Simulation summary

otherwise H-terminated Si(001)-2×1, band of the symmetric Si-H stretch of SiH3 bonded to Ge (one mode per cell) at the reacting site after the step SiH3CH3(g) → SiH3* + CH3* (at the two atoms of one dimer (bare Si and bare Ge)), 2.4 nm² cell by PBEsol (remark: not checked against measurements; the product may have lower forms) -> absolute IR intensity A per cell (E-field perpendicular to the surface) 24 km/mol
SiHCl3* → SiHCl2* + Cl* on the Si-terminated C54 TiSi2(111) surface with 10.3 Cl/nm² preadsorbed, 1.36 nm² cell by harmonic transition-state theory on RPBE//rev-vdW-DF2 (remark: the layer has a lower arrangement that the search missed; the surface itself rearranges; counts from the reactant's rearranged layer; the top may be too high, as its layer is in a higher form than the reactant's; may include a further rebuilding of the surface) -> log10(reaction probability per collision from the gas) at 300 °C, site blocking by the layer ignored -35.8
polar orthorhombic (Pca21) ZrO2 with Al on 3.12% of the cation sites and Cl on 1.56% of the anion sites, stress-free, one quasi-random Zr31AlO63Cl cell by HSE06 (remark: not checked against measurements) -> lattice constant a 5.299 Å, unit-cell parameter b 5.058 Å, lattice parameter c 5.091 Å
the product complex of the gas-phase ligand exchange SiHF3 + AlH3 → SiH2F2 + AlH2F, singlet by ωB97X-D3(BJ) -> d(Al–F) for the bond formed by the reaction 1.71 Å, MBO of the Al–F bond that forms in the reaction 0.86
amorphous phase of In-Ga-Zn-O with 4:1:1 cation stoichiometry, O atom (bonded to 1 In, 1 Ga and 1 Zn; 3.70 Å from the defect) at an O vacancy (charge +2; the missing O was bonded to 2 In and 1 Zn; nearest metals Zn at 1.9 Å, In at 1.9 Å, In at 2.3 Å, In at 3.1 Å and In at 3.2 Å) by r2SCAN (remark: not checked against measurements; a learned potential made the glass; without the cell's charged background, about 0.2 eV higher per unit of positive charge; with the core hole its sign may differ) -> initial-state chemical shift of the O 1s binding energy from its mean in the defect-free film 0.20 eV, ΔE_B(O 1s, initial state) with respect to the same site in the defect-free cell 0.21 eV
amorphous InGaZnO4 surface at a coverage of 6.9 OH per nm², C atom (in C4H11O3Si; bonded to 3 H and C; one of 2 alike) of the adsorbed product of the step O-Si(OEt)3* + H2O → O-Si(OH)(OEt)2* + EtOH (earlier: Si(OEt)4 binds at O-H and loses OEt as EtOH), coverage 0.86 per nm² by PBEsol ΔSCF on r2SCAN+rVV10 geometries (remark: not checked against measurements; one small patch, and a learned potential made the glass; the surface is metastable, as it has a lower form; the product may have lower forms) -> ΔBE(C 1s) relative to the C bonded to 3 H and C in gaseous tetraethyl orthosilicate -1.37 eV
HfO2-on-SiO2 dielectric stack on the (001) surface of silicon, O atom (bonded to 1 Si at 1.72 Å and 2 Hf at 2.03 to 2.17 Å; 1.9 Å from the defect's centre; 0.3 Å into the amorphous SiO2 from the SiO2/HfO2 interface nearest the channel's upper face) at an O vacancy (charge +2; 0.5 Å into the amorphous SiO2 from the SiO2/HfO2 interface nearest the channel's upper face) in a stack by HSE06 ΔSCF (remark: atoms' shifts narrowly missed their lab check; one small model of the interface; includes a wider rearrangement of the stack; the defect has rebonded away from its first site; a final state kept from drawing electrons into an empty level) -> O 1s binding energy shift with respect to the average peak position within the amorphous SiO2 on top of the channel without the defect 1.03 eV
polar orthorhombic (Pca21) ZrO2 with Sr on 6.25% of the cation sites and compensating vacancies on 3.12% of the O sites, clamped to the polar phase's (111) plane at 0% biaxial strain, in its own lowest orientation, one quasi-random Zr30Sr2O62 cell by HSE06 on r2SCAN+rVV10 geometries (remark: not checked against measurements) -> calculated band gap E_g (counting any defect levels) 5.0 eV
alpha-quartz GeO2 (P3_121), Pd_i by HSE06 (remark: a lower state may be missing; this method missed its lab check on levels) -> ZPL (e⁻ capture at q = +2) 4.09 eV, relaxation energy E_rel (electron capture, initial charge +2) 1.60 eV, mean phonon energy ħω for electron capture at q = +2 49 meV, classical energy barrier to non-radiative electron capture by the defect in charge state +2 0.97 eV, luminescence band maximum for radiative capture of an electron by the defect with charge +2 2.49 eV, luminescence band width at room temperature for capture of an electron by the defect with charge +2 0.77 eV
interstitial H near the interface of SiO2 on GaN(1-100), 1.3 Å into the GaN from interface 2, bonded to 1 N at charge +1, bonded to 3 Ga at charge -1, Fermi level at the VBM of GaN, against H2 molecules by HSE06 (remark: one site in one model; the H stays a proton, with its electrons on the stack's own atoms; not checked against measurements) -> formation energy (q = 0) 2.02 eV
dissociation of adsorbed H2O into adsorbed OH and H on the Ir(211) surface precovered with 1.6 MeCp ligands per nm², 1.82 nm² cell by optB88-vdW//rev-vdW-DF2 (remark: the same calculation in rev-vdW-DF2 missed its lab check on clean surfaces' barriers) -> reaction barrier measured from the adsorbed reactant 0.58 eV, reverse E_a relative to isolated adsorbed products 1.30 eV
antipolar o-ZrO2 (Pbca) with 6.25% of cation sites occupied by Mg and 6.25% by Mo, stress-free, one quasi-random Zr28Mg2Mo2O64 cell by r2SCAN+rVV10 -> ECN(Mg) 6.4, d_mean(Mg), bond length 2.170 Å, ECN(Zr) 6.7, d_mean(Zr), bond length 2.142 Å, ECN(Mo) 6.4, d_mean(Mo), bond length 1.973 Å
a-Hf0.5Zr0.5O2-coated a-SiO2, Si atom (bonded to 4 O at 1.58 to 1.70 Å; 2.3 Å from the defect's centre; 0.9 Å into the amorphous SiO2 from the interface) at interstitial H (charge +1; 1.7 Å into the amorphous SiO2 from the interface) in a stack by PBEsol ΔSCF on HSE06 geometries (remark: atoms' shifts narrowly missed their lab check; one small model of the interface; the frozen core made Si's shifts 12% too large in test molecules) -> Si 2p core-level shift with respect to the mean binding energy in the interior of a-SiO2 without the defect -0.10 eV, initial-state contribution to the Si 2p core-level shift relative to the mean line position inside defect-free amorphous SiO2 0.29 eV, final-state relaxation component of the silicon 2p photoemission shift from the average line inside the amorphous SiO2 before the defect is introduced -0.39 eV
Al(CH3)F/D0_23-ZrAl3(110) (Al-terminated) by rev-vdW-DF2 (remark: this method missed its lab check) -> formation energy (reference phases: Al(s), CH4(g), HF(g), H2(g)) -1.92 eV
amorphous In-Ga-Zn oxide (In:Ga:Zn = 3:1:2), In atom (with a share of the trapped electrons; neighbours O at 2.11, 2.20, 2.21 and 2.27 Å; nearest metal In at 3.02 Å; 3.26 Å from the defect) at interstitial H (charge -1; as a hydroxyl; nearest metals Zn at 2.4 Å, Zn at 2.5 Å, Ga at 2.9 Å, Ga at 3.2 Å and In at 3.3 Å) by r2SCAN (remark: a learned potential made the glass; it may ionize in a larger cell; metals trap two of the electrons, and in HSE06 such forms are almost never as stable as charge +1; includes a lasting rearrangement of the glass) -> increase in s-electron count within the atomic sphere relative to the same atom without the defect 0.11
clean AlN(10-10) surface, ordered monolayer of the phosphonic acid C12H11O3P (R-PO(OH)2 → RPO3H* + H*, R = biphenyl-4-yl, H* on a surface anion), 4.32 molecules per nm², 2 per cell by BEEF-vdW on rev-vdW-DF2 geometries (remark: this kind of calculation missed its lab check; such changes were mostly too negative; protons moved, so the layer isn't quite the equation's product; the molecules pull a cation off the surface, and may etch it) -> work function change upon coating (vacuum level shift, no band bending) -1.33 eV